Compound	Symmetry	Case	Theory	Remark	Result
U2Fe2Ga	P4/mbm	-	PBEsol+SOC	-	electronic density of states near the Fermi level (within about 0.2 eV) 1.362 states/eV per atom
TaCu$_2$Al$_5$	I4/mmm	external pressure of 6 GPa	SCAN	-	electronic density of states near the Fermi level (within about 0.2 eV) 0.337 states/eV per atom
PtCu$_6$Tl	P$\bar{6}$m2	-	WC	doubtful	electronic density of states near the Fermi level (within about 0.2 eV) 0.317 states/eV per atom
TaW$_2$B$_4$	Immm	strained +3.38% in shear between [100] and [010]	rSCAN	-	electronic density of states near the Fermi level (within about 0.2 eV) 0.299 states/eV per atom; E(ε) − E(0) 9.170 meV/atom; shear stress component 8.810 GPa
NiRu$_7$	P$\bar{6}$m2	-1.5% (10$\bar{1}$0) biaxial strain, out-of-plane dimension fixed	DFT (PBEsol)	-	electronic density of states near the Fermi level (within about 0.2 eV) 1.060 states/eV per atom; E(ε) − E(0) 15.84 meV/atom; average in-plane stress (tensile positive) -13.10 GPa
C40 TiSi2	P6222	-2% biaxial strain in the (10-10) plane	MS-B86bl	-	electronic density of states near the Fermi level (within about 0.2 eV) 0.376 states/eV per atom
RuZrNbN$_2$	R3m	-	DFT (LDA)	-	electronic density of states near the Fermi level (within about 0.2 eV) 0.568 states/eV per atom
Li$_2$Al	Cmcm	lattice fixed to that of Ti$_2$Al	MS-PBEl	doubtful: a control may not isolate what it is meant to, or may not be quite as described	electronic density of states near the Fermi level (within about 0.2 eV) 0.323 states/eV per atom
MnFe$_5$Ga$_4$	P4/mmm	-	OFR2	-	electronic density of states near the Fermi level (within about 0.2 eV) 1.068 states/eV per atom; degree of spin polarisation around E$_F$ -31.82 %; highest spin magnetic moment among all atomic sites 2.282 μB
MgGa	C2/m	+1.6% uniaxial strain along [001], other dimensions held	DFT (PBEsol)	-	electronic density of states near the Fermi level (within about 0.2 eV) 0.389 states/eV per atom; mean Fermi velocity ⟨v$_F$⟩ 10.56 10⁵ m/s; E(ε) − E(0) 1.242 meV/atom; uniaxial stress σ (positive in tension) 1.524 GPa
Ru$_2$NiSn	P4/mmm	-	PBEsol+SOC	-	electronic density of states near the Fermi level (within about 0.2 eV) 0.733 states/eV per atom
LiCu2F6	P321	-	DFT (r2SCAN)	-	electronic density of states near the Fermi level (within about 0.2 eV) 0.247 states/eV per atom; degree of spin polarisation around E$_F$ -100 %; highest spin magnetic moment among all atomic sites 1.013 μB
strontium digallide (SrGa$_2$)	P6/mmm	+4.5% uniaxial strain parallel to [1$\bar{1}$00]	DFT (r2SCAN)	-	electronic density of states near the Fermi level (within about 0.2 eV) 0.413 states/eV per atom; mean Fermi velocity ⟨v$_F$⟩ 5.654 10⁵ m/s; uniaxial stress σ (positive in tension) 4.676 GPa
cubic barium plutonate	-	-	DFT (PBEsol)	doubtful	electronic density of states near the Fermi level (within about 0.2 eV) 0.697 states/eV per atom; degree of spin polarisation around E$_F$ 100 %; highest spin magnetic moment among all atomic sites 3.472 μB
Ni$_5$Pd$_2$Zn	I4/mmm	-	optPBE-vdW	-	electronic density of states near the Fermi level (within about 0.2 eV) 1.274 states/eV per atom; degree of spin polarisation around E$_F$ -57.34 %; highest spin magnetic moment among all atomic sites 0.488 μB
NiFe$_2$Se$_4$	C2/m	-0.75% equibiaxial strain in (001)	DFT (LDA)	-	electronic density of states near the Fermi level (within about 0.2 eV) 0.998 states/eV per atom; degree of spin polarisation around E$_F$ -40.28 %; highest spin magnetic moment among all atomic sites 1.879 μB
TiTaCr$_2$C$_4$	R$\bar{3}$m	lattice fixed to that of ZrTaCr$_2$C$_4$	HLE17	-	electronic density of states near the Fermi level (within about 0.2 eV) 0.305 states/eV per atom; degree of spin polarisation around E$_F$ 53.06 %; highest spin magnetic moment among all atomic sites 2.800 μB
RuPtNi4	C2/m	-	DFT (r2SCAN)	-	electronic density of states near the Fermi level (within about 0.2 eV) 1.717 states/eV per atom
Hf$_4$InGa	Cmmm	+2.4% uniaxial strain parallel to [010]	DFT (LDA)	-	electronic density of states near the Fermi level (within about 0.2 eV) 0.443 states/eV per atom
Au$_5$Ag$_4$Bi	P3m1	lattice fixed to that of Au$_5$In$_4$Bi	DFT (r2SCAN)	-	electronic density of states near the Fermi level (within about 0.2 eV) 0.381 states/eV per atom
Rh$_3$NiAl$_6$	Amm2	-	vdW-DF-C09	-	electronic density of states near the Fermi level (within about 0.2 eV) 0.444 states/eV per atom
Ni$_2$CuTi$_5$	Imm2	-	DFT (r2SCAN)	-	electronic density of states near the Fermi level (within about 0.2 eV) 1.360 states/eV per atom
ThCr2Si2-type NpCo$_2$Si$_2$	-	-	hybrid DFT (HSE06)	not the ground state	electronic density of states near the Fermi level (within about 0.2 eV) 0.317 states/eV per atom; degree of spin polarisation around E$_F$ 32.54 %; highest spin magnetic moment among all atomic sites 3.214 μB
OsRuRh8	P2/m	-1% biaxial strain in the (100) plane	DFT (r2SCAN)	doubtful: the average over energy may be far from the value at the Fermi level itself, and can even change the other way	electronic density of states near the Fermi level (within about 0.2 eV) 1.117 states/eV per atom
Ni$_5$In$_2$Pb	I4/mmm	-	DFT (r2SCAN)	-	electronic density of states near the Fermi level (within about 0.2 eV) 0.603 states/eV per atom
2H-niobium disulphide	-	uniaxial strain ∥ [11$\bar{2}$0]: +2%, transverse dimensions constant	rev-vdW-DF2	-	electronic density of states near the Fermi level (within about 0.2 eV) 0.936 states/eV per atom; E(ε) − E(0) 3.816 meV/atom; uniaxial stress σ (positive in tension) 3.400 GPa
V$_5$Se$_2$	I4/mmm	strained +1.5% in shear between [100] and [001]	DFT (r2SCAN)	-	electronic density of states near the Fermi level (within about 0.2 eV) 0.849 states/eV per atom
CeBiTe	P4/nmm	-4.5% (100) biaxial strain, out-of-plane dimension fixed	BEEF-vdW	-	electronic density of states near the Fermi level (within about 0.2 eV) 2.027 states/eV per atom; degree of spin polarisation around E$_F$ 84.40 %; highest spin magnetic moment among all atomic sites 0.767 μB
TiPd$_5$Si	P4/mmm	-	DFT (LDA)	-	electronic density of states near the Fermi level (within about 0.2 eV) 0.468 states/eV per atom
delta-AuSn	-	+2% equibiaxial strain in (0001)	MVS	-	electronic density of states near the Fermi level (within about 0.2 eV) 0.323 states/eV per atom; mean Fermi velocity ⟨v$_F$⟩ 12.22 10⁵ m/s
Mn$_3$FePd$_2$	P4/mmm	-	DFT (PBEsol)	-	electronic density of states near the Fermi level (within about 0.2 eV) 0.793 states/eV per atom; degree of spin polarisation around E$_F$ 20.34 %; highest spin magnetic moment among all atomic sites 3.758 μB; magnetocrystalline anisotropy energy E$_{MCA}$ (positive favors an easy axis) 0.032 meV/atom; magnetocrystalline anisotropy energy density (positive for an easy axis) 0.398 MJ/m³; atomic orbital magnetic moment (most magnetic element) 0.014 μB
CuSbS	Pmn2$_1$	-	DFT (r2SCAN)	-	electronic density of states near the Fermi level (within about 0.2 eV) 0.341 states/eV per atom